Calculated properties

Task: estimate the r2SCAN meta-GGA result for Ni diffusion along the Σ9 (114)[1-10] symmetric tilt grain boundary in bcc W (remark: this method missed its lab check).
Answer: migration barrier of the pair of substitutional Ni and a vacancy on W sites (along [1-10]) 2.02 eV, migration barrier of the pair of substitutional Ni and a vacancy on W sites (along [22-1]) 3.08 eV and migration barrier of the Ni interstitial or interstitialcy (along [1-10]) 1.85 eV